## AuCl2Cs4I [I4/mmm]
r²SCAN+rVV10 results
energy above hull: 90 meV/atom
cohesive energy: 2.99 eV/atom
density: 4.11 g/cm³
formation energy with spin-orbit coupling: -1.592 eV/atom

## CoSi2Th2 [C2/m]
r2SCAN meta-GGA results
calculated band gap with spin-orbit coupling: 0.00 eV

## Cl6ErKMg [P-31c]
r²SCAN+rVV10 results
mean electron effective mass: 2.70 electron masses

## AsSe5Y6 [C2/m]
r2SCAN meta-GGA results
absorption of a small sphere in water (400 to 700 nm): 39 μm²/μm³
absorption of a small sphere in water (700 to 1350 nm): 8.8 μm²/μm³

## Ag4Ba2Ga3Zn [P-4m2]
r2SCAN meta-GGA results
colour CIELAB (L*): 86
colour CIELAB (a*): -3
colour CIELAB (b*): 3
colour CIELAB (C*): 4

## Al3Sn2Y3Zn [P-62m]
r2SCAN meta-GGA results
wavelength (dip in reflectance): 430 nm
reflectance (dip in reflectance): 55 %

## GdO2 [C2/m]
r2SCAN meta-GGA results
elastic constant (C11): 198 GPa
elastic constant (C12): 141 GPa
elastic constant (C13): 105 GPa
elastic constant (C22): 233 GPa
elastic constant (C23): 113 GPa
elastic constant (C33): 211 GPa

## Ni2SbTe [Pbcm]
r2SCAN meta-GGA results
interband ε2 (0.5 eV): 140
interband ε2 (0.75 eV): 68
interband ε2 (1 eV): 42
interband ε2 (1.25 eV): 28
interband ε2 (1.5 eV): 19
interband ε2 (2 eV): 12

## Na2LiRhO4 [P2/m]
r2SCAN meta-GGA results
electron mass (along b): 6.0 m_e
electron mass (at 5° from [101]): 22 m_e

## CsF8InSn2 [P-1]
r2SCAN meta-GGA results
field gradient Vzz (Cs): 13.6 ×10²¹ V/m²
field gradient's asymmetry (Cs): 0.89
quadrupole coupling size (Cs): 1.13 MHz
highest NQR line (Cs): 0.222 MHz
field gradient Vzz (In): 6.14 ×10²¹ V/m²
field gradient's asymmetry (In): 0.60

## Mn4Rh4Pt5 [I4/m]
r2SCAN meta-GGA results
states at Fermi level with spin-orbit coupling: 0.86 per eV per atom
cohesive energy with spin-orbit coupling: 5.00 eV/atom

## ScMoF6 [Fm-3m]
r²SCAN+U results
electrons per atom (filled shells, Sc 3d): 1.0
band centre from the valence band top (filled shells, Sc 3d): -5.13 eV
electrons per atom (filled shells, Mo 4d): 3.8
band centre from the valence band top (filled shells, Mo 4d): -2.40 eV
electrons per atom (filled shells, F 2p): 5.6
band centre from the valence band top (filled shells, F 2p): -4.44 eV